the aqueous cleavage of the Si-O bond of Si(OSiH3)(CH3)2-OSiH3 (a cluster model of a low-k organosilicate) by HF2⁻, 3 further explicit waters, etchant at 1 mol/L, associative path; ωB97M-V/SMD//B3LYP-D4 (remark: this method missed its lab check; the change with temperature is unreliable); Gibbs energy barrier at 80 °C (largest rise from the reactants or any minimum reached first): 90.8 kJ/mol; log10 of the Eyring rate per bond in s⁻¹ (80 °C, 1 mol/L of etchant): -0.6
the aqueous cleavage of the Ge-H bond of GeH(GeH3)2-H (a cluster model of germanium) by HF with H3O⁺, 3 further explicit waters, etchant at 1 mol/L, its parts already together, direct path with no adduct; ωB97M-V/SMD//B3LYP-D4 (remark: this method missed its lab check; the change with temperature is unreliable; ωB97M-V's barriers for Ge and SiGe are far above those from measured etch rates); Gibbs energy barrier at 80 °C (largest rise from the reactants or any minimum reached first): 141.5 kJ/mol; log10 of the Eyring rate per bond in s⁻¹ (80 °C, 1 mol/L of preassociated etchant): -8.1
the aqueous cleavage of the Si-C bond of Si(OH)3-C(SiH3)3 (a cluster model of SiC or SiCO) by acid hydrolysis with H3O⁺, 3 further explicit waters, etchant at 1 mol/L, associative path; ωB97M-V/SMD//B3LYP-D4 (remark: this method missed its lab check; the change with temperature is unreliable; probably too high, as the hydronium must stay beside the bond); Gibbs energy barrier at 80 °C (largest rise from the reactants or any minimum reached first): 188.4 kJ/mol; log10 of the Eyring rate per bond in s⁻¹ (80 °C, 1 mol/L of etchant): -15.0; Gibbs energy barrier at 160 °C (largest rise from the reactants or any minimum reached first): 205.8 kJ/mol; log10 of the Eyring rate per bond in s⁻¹ (160 °C, 1 mol/L of etchant): -11.9
aqueous Si-C bond breaking with water as the reactant (SiF3-CH2CH2SiH3 cluster for SiC or SiCO), 3 additional explicit water molecules, pure water, associative mechanism; ωB97M-V/SMD//B3LYP-D4 (remark: this method missed its lab check; the change with temperature is unreliable); Gibbs energy barrier at 80 °C (largest rise from the reactants or any minimum reached first): 158.0 kJ/mol; log10 of the Eyring rate per bond in s⁻¹ (80 °C, in pure water): -10.5; Gibbs energy barrier at 160 °C (largest rise from the reactants or any minimum reached first): 172.2 kJ/mol; log10 of the Eyring rate per bond in s⁻¹ (160 °C, in pure water): -7.8
aqueous Si-C bond breaking with water as the reactant (Si(OH)3-CH2SiH3 cluster for SiC or SiCO), 4 additional explicit water molecules, pure water, associative mechanism; ωB97M-V/SMD//B3LYP-D4 (remark: this method missed its lab check; the change with temperature is unreliable); Gibbs energy barrier at 80 °C (largest rise from the reactants or any minimum reached first): 193.5 kJ/mol; log10 of the Eyring rate per bond in s⁻¹ (80 °C, in pure water): -15.7; Gibbs energy barrier at 160 °C (largest rise from the reactants or any minimum reached first): 210.8 kJ/mol; log10 of the Eyring rate per bond in s⁻¹ (160 °C, in pure water): -12.5
splitting of the germanium–hydrogen bond of Ge(SiH3)3–H (a cluster mimicking SiGe) by solvent water, in neat water with 3 additional explicit waters, direct route without adduct formation; ωB97M-V/SMD//B3LYP-D4 (remark: this method missed its lab check; the change with temperature is unreliable; ωB97M-V's barriers for Ge and SiGe are far above those from measured etch rates); Gibbs energy barrier at 80 °C (largest rise from the reactants or any minimum reached first): 204.6 kJ/mol; log10 of the Eyring rate per bond in s⁻¹ (80 °C, in pure water): -17.4; Gibbs energy barrier at 160 °C (largest rise from the reactants or any minimum reached first): 216.4 kJ/mol; log10 of the Eyring rate per bond in s⁻¹ (160 °C, in pure water): -13.1
reaction of the silicon oxynitride model cluster SiF3-OSi(NH2)3 with HF in water to break the Si–O bond, explicit solvation by 3 further H2O, 1 mol dm⁻³ etchant, by an associative mechanism; ωB97M-V/SMD//B3LYP-D4 (remark: this method missed its lab check; the change with temperature is unreliable); Gibbs energy barrier at 80 °C (largest rise from the reactants or any minimum reached first, even off the path): 35.9 kJ/mol; log10 of the Eyring rate per bond in s⁻¹ (80 °C, 1 mol/L of etchant): 7.6
the aqueous oxidation of the Ge-Ge bond of Ge(GeH3)F2-GeH3 (a cluster model of germanium) by peracetic acid, 3 further explicit waters, etchant at 1 mol/L, multistep oxidation; ωB97M-V/SMD//B3LYP-D4 (remark: this method missed its lab check; the change with temperature is unreliable; ωB97M-V's barriers for Ge and SiGe are far above those from measured etch rates); Gibbs energy barrier at 80 °C (largest rise from the reactants or any minimum reached first): 123.2 kJ/mol; log10 of the Eyring rate per bond in s⁻¹ (80 °C, 1 mol/L of etchant): -5.4
cleavage of the Si–O bond in the Zr silicate model cluster Si(OH)3-OZr(OH)3 by aqueous HF in the presence of H3O⁺, reactants plus 3 explicit H2O, preformed etchant complex conc. 1 M, associative mechanism; ωB97M-V/SMD//B3LYP-D4 (remark: this method missed its lab check; the change with temperature is unreliable; the metal has fewer neighbors than in many solids, so may react far more easily than its film; the metal may hold too few waters; forms with a further bridge, which can be much lower, were left out); Gibbs energy barrier at 80 °C (largest rise from the reactants or any minimum reached first): 49.6 kJ/mol; log10 of the Eyring rate per bond in s⁻¹ (80 °C, 1 mol/L of preassociated etchant): 5.5
oxidative attack by aqueous H2O2 on the Ge–H bond of the Ge model cluster GeH2(GeH3)-H, microsolvated by 3 additional waters, 1 mol/L etchant, concerted oxidation; ωB97M-V/SMD//B3LYP-D4 (remark: this method missed its lab check; the change with temperature is unreliable; B3LYP-D4 and ωB97M-V disagree, so the saddle may be misplaced; probably too high, as this functional overestimates saddles with a long O-O bond; ωB97M-V's barriers for Ge and SiGe are far above those from measured etch rates); Gibbs energy barrier at 80 °C (largest rise from the reactants or any minimum reached first): 177.4 kJ/mol; log10 of the Eyring rate per bond in s⁻¹ (80 °C, 1 mol/L of etchant): -13.4
aqueous cleavage of the Hf-N bond of Hf(NH2)3-NHHf(NH2)3 (a cluster model of a nitrogen-rich nitride of Hf) by HF with H3O⁺, explicit solvation by 3 extra waters, 1 molar etchant in preassociated form, bond from metal to entering group formed first; ωB97M-V/SMD//B3LYP-D4 (remark: this method missed its lab check; the change with temperature is unreliable; the metal has fewer neighbors than in many solids, so may react far more easily than its film; the metal may hold too few waters; ωB97M-V's barriers on metals are below measured ones; forms with a further bridge, which can be much lower, were left out); Gibbs energy barrier at 80 °C (largest rise from the reactants or any minimum reached first): 43.5 kJ/mol; log10 of the Eyring rate per bond in s⁻¹ (80 °C, 1 mol/L of preassociated etchant): 6.4
the aqueous cleavage of the Si-Si bond of Si(BH3⁻)(SiH3)(OH)-SiH3 (a cluster model of silicon with boron) by OH⁻, 3 further explicit waters, etchant at 1 mol/L, associative path; ωB97M-V/SMD//B3LYP-D4 (remark: this method missed its lab check; the change with temperature is unreliable; continuum solvation is poor at so high a charge); Gibbs energy barrier at 80 °C (largest rise from the reactants or any minimum reached first): 84.9 kJ/mol; log10 of the Eyring rate per bond in s⁻¹ (80 °C, 1 mol/L of etchant): 0.3
cleavage of the Zr–O bond by HCl in water for the Zr(OH)2F-OZr(OH)3 cluster model of ZrO2, explicit solvation by 3 extra waters, 1 molar etchant in preassociated form, bond from metal to entering group formed first; ωB97M-V/SMD//B3LYP-D4 (remark: this method missed its lab check; the change with temperature is unreliable; the metal has fewer neighbors than in many solids, so may react far more easily than its film; the metal may hold too few waters; ωB97M-V's barriers on metals are below measured ones; forms with a further bridge, which can be much lower, were left out); Gibbs energy barrier at 80 °C (largest rise from the reactants or any minimum reached first): 54.4 kJ/mol; log10 of the Eyring rate per bond in s⁻¹ (80 °C, 1 mol/L of preassociated etchant): 4.8
aqueous cleavage of the Si-O bond of Si(OH)-O at a corner of the cage Si4O6, whose other corners bear H (a cluster model of SiO2) by HF, explicit solvation by 3 further H2O, 1 mol dm⁻³ etchant, by an associative mechanism; ωB97M-V/SMD//B3LYP-D4 (remark: this method missed its lab check; the change with temperature is unreliable); Gibbs energy barrier at 80 °C (largest rise from the reactants or any minimum reached first): 54.0 kJ/mol; log10 of the Eyring rate per bond in s⁻¹ (80 °C, 1 mol/L of etchant): 4.9
aqueous cleavage of the Si-N bond of SiF3-N(SiH3)2 (a cluster model of silicon nitride) by water (helped by NH4⁺), explicit solvation by 3 further H2O, 1 mol dm⁻³ etchant, by an associative mechanism; ωB97M-V/SMD//B3LYP-D4 (remark: this method missed its lab check; the change with temperature is unreliable; ωB97M-V's Si-N barriers are far below those from measured etch rates); Gibbs energy barrier at 80 °C (largest rise from the reactants or any minimum reached first): 52.6 kJ/mol; log10 of the Eyring rate per bond in s⁻¹ (80 °C, 1 mol/L of etchant): 5.1
wet-etch step in which aqueous HF2⁻ breaks the Si-Ge bond of the SiGe cluster model SiH2(OH)-GeH3, explicit solvation by 3 further H2O, 1 mol dm⁻³ etchant, by an associative mechanism; ωB97M-V/SMD//B3LYP-D4 (remark: this method missed its lab check; the change with temperature is unreliable; ωB97M-V's barriers for Ge and SiGe are far above those from measured etch rates); Gibbs energy barrier at 80 °C (largest rise from the reactants or any minimum reached first): 59.9 kJ/mol; log10 of the Eyring rate per bond in s⁻¹ (80 °C, 1 mol/L of etchant): 4.0